First-principles data

DFT-PBEsol gives TaPt2Ni (No. 139) (+3% [001] uniaxial strain) a DOS within ~0.2 eV of EF of 0.407 states/eV per atom, an avg. Fermi velocity vF of 5.093 10⁵ m/s, an elastic strain energy of 10.52 meV per atom and a uniaxial stress (+ tensile, − compressive) of 8.116 GPa.